Calculated properties

| compound | symmetry | system | experimental value | method | remark | result |
|---|---|---|---|---|---|---|
| Ca1 Cu1 Pt3 Sr1 | R3m | - | - | HSE06 | - | V/N 18.9 A^3/atom |
| Al1 Bi1 H1 Na1 | P63mc | - | - | evGW0@r2SCAN | - | computed bandgap 1.92 eV |
| ordered LiNbSe1.5S0.5 | P3m1 | +3% strain along the [11-20] axis, no transverse cell relaxation | - | PET-OMAD-S+D3(BJ) (machine-learned potential) | without LO-TO splitting | top zone-centre optical mode 393 cm-1 |
| Sn3Si2 | Imm2 | -1% uniaxial strain along [010] | - | SevenNet-l3i5 (machine-learned potential) | - | E(ε) − E(0) 0.525 meV atom⁻¹; uniaxial stress σ (positive in tension) -0.579 GPa |
| Mn1 Ru1 W2 | Fm-3m | - | - | LDA | doubtful | mean magnitude of the group velocity on the Fermi surface 2.897 10⁵ m/s |
| Hf1 Mo1 Pt1 Ti1 | I4/mmm | - | - | MACE-MPA-0 (machine-learned potential) | - | shear modulus (VRH average) 66.22 GPa; Young's modulus (Voigt–Reuss–Hill average) 175.5 GPa; largest normal-mode wavenumber at the simulation cell's Brillouin-zone center 217.7 cm-1; mixing energy relative to Hf2MoPt and Ti2MoPt in the P4/mmm structure 28.85 meV atom⁻¹; νH 0.325; longitudinal acoustic velocity (polycrystalline average) 4.495 km s⁻¹ |
| TiGeP2O | Cc | - | - | r²SCAN | - | computed min. direct gap 1.052 eV |
| La3BiS3 | C2/m | - | - | HSE06 | - | D_calc 5.033 g/cm³; average nearest-neighbour interatomic distance 2.921 Å; cell parameter a 15.36 Å; unit-cell edge length b 4.488 Å; c-axis length 15.05 Å; conventional unit cell angle β 113.3 deg |
| Al2 Ga3 N3 O3 | Pmm2 | - | - | r²SCAN | - | average electronic part of the relative permittivity 3.880; long-wavelength index of refraction (isotropic average) 1.970 |
| TaNbAsP | Pc | +0.5% biaxial strain in the (010) plane | - | PBEsol | without LO-TO splitting | top zone-centre optical mode 376 cm-1 |
| TaRhPtPd | I-4m2 | - | - | r²SCAN | - | cell parameter a 3.949 Å; c-axis length 7.746 Å; D_calc 16.09 g/cm³; average nearest-neighbour interatomic distance 2.766 Å |
| AlNbO4 | F-43m | on the lattice of GaNbO4 | - | HSE06 | - | average nearest-neighbour interatomic distance 1.802 Å; mean distance between the aluminum site and the 4 closest atoms 1.792 Å |
| ordered Ga0.5Al0.5N | P3m1 | under an applied pressure of 6 GPa | - | PET-OMAD-S (machine-learned potential) | - | κl,avg (300 K) 183.3 W/m·K; phonon thermal conductivity κph in the plane normal to c at 300 K 211.2 W/m·K; lattice thermal conductivity in the c direction at 300 K 127.5 W/m·K; isotopically pure lattice thermal conductivity κ_pure at 300 K, averaged over x, y and z 201.0 W/m·K |
| Cl4 F2 K2 Mn1 | I4/mmm | - | - | rMS-RPBEl | - | net magnetic moment μ 0.33 μB per atom |
| Mg4SnSb | P4/mmm | - | - | HSE06 | - | computed bandgap 0.00 eV |
| H6 Na1 Ru1 Sc1 | F-43m | - | - | PBEsol | - | formation enthalpy -0.47 eV per atom |
| Nb4CN | Cmmm | - | - | PBEsol | - | formation enthalpy -0.73 eV per atom |
| C3 Ta2 Ti1 | I4/mmm | - | - | PET-OMAD-S (machine-learned potential) | - | formation enthalpy -0.83 eV per atom |
| TaW2Mo2 | I4/mmm | - | - | r²SCAN | - | ρab (phonon-limited, 300 K) 4.495 uOhm cm; phonon resistivity ρph parallel to c at T = 300 K 5.623 uOhm cm; electron-phonon coupling constant λ 0.188; electron MFP at 300 K 26.39 nm |
| rhenium | Pm-3n | - | - | WC | - | D(E) averaged from about 0.2 eV below to about 0.2 eV above EF 1.050 states/eV per atom |
| Ba1 Cu3 Rh2 | P6/mmm | - | - | PBEsol | - | bulk modulus B 117 GPa |
| Mo2Ga2C | P63/mmc | - | - | PBEsol | - | formation enthalpy -0.20 eV per atom |
| La1 O8 V2 Y1 | I-4 | - | - | PBEsol | - | V/N 12.4 A^3/atom |
| Al4 Ir5 Mo2 Ru1 | I4/mmm | - | - | r²SCAN | - | D_calc 13.66 g/cm³; average nearest-neighbour interatomic distance 2.594 Å; cell parameter a 4.084 Å; c-axis length 19.85 Å; mean interatomic distance between iridium and its 13 nearest neighbouring atoms 2.757 Å; mean interatomic distance between ruthenium and its 13 nearest neighbouring atoms 2.693 Å |
| ordered ScNiGe0.5Si0.5 | P-6m2 | - | - | r²SCAN | - | elastic constant C44 78.33 GPa; νH 0.257; longitudinal acoustic velocity (polycrystalline average) 6.352 km s⁻¹; speed of sound (shear waves, polycrystal) 3.635 km s⁻¹; Debye temperature from elastic wave velocities 485.7 K |
| magnesium germanium nitride | R-3m | - | - | WC | - | CBM effective mass 0.40 m_e |
| chalcopyrite AIS | I-42d | - | band gap = 1.87 eV (tetragonal chalcopyrite) | HISS | - | computed bandgap 2.09 eV |
| Au2 Ba1 Mg2 | I4/mmm | - | - | PBEsol | - | formation enthalpy -0.60 eV per atom |
| Hg2 Mg1 S6 Zn3 | Cm | - | - | r2SCAN+D3(BJ) | - | V/N 21.8 A^3/atom |
| Pb2SnBr6 | R-3m | at 1 GPa | - | LDA | - | computed bandgap 1.77 eV |
| Ir1 Nb2 Ti3 | R-3m | - | - | HSE06 | without LO-TO splitting | top zone-centre optical mode 438 cm-1 |
| Se5 Sn1 Zn4 | I-4m2 | - | - | PBEsol+D3(BJ)+U | - | CBM effective mass 0.44 m_e |